First-principles data

| compound | symmetry | functional | net moment [μB per atom] |
|---|---|---|---|
| ThZrCl₈ | C2 | r²SCAN+rVV10 | 0.0 |